Computed values

r²SCAN gives Sc2Si3 (Immm) a ΔE_f of -0.67 eV/atom.
r²SCAN predicts that Lu2S2Te (P-3m1) has a ΔE_f of -2.01 eV/atom.
MACE-MPA-0 (machine-learned potential) predicts that FeBSi (C2/m) has a ΔE_f of -0.25 eV/atom.
r²SCAN predicts that Na2GaH5 (P4/mmm) has a ΔE_f of -0.06 eV/atom.
vdW-DF2 gives SrCa5Se6 (C2/m) (remark: doubtful: it includes the strain energy of another functional's geometry) a ΔE_f of -2.27 eV/atom.
rMS-RPBEl predicts that MnPtCo2 (P4/mmm) (remark: doubtful: it includes the strain energy of another functional's geometry) has a ΔE_f of -0.12 eV/atom.
RPA@r2SCAN predicts that Sc2TiN3 (P-3m1) has a ΔE_f of -1.97 eV/atom.
PBEsol predicts that Ba6AlBiSb (P-6) has a ΔE_f of -0.61 eV/atom.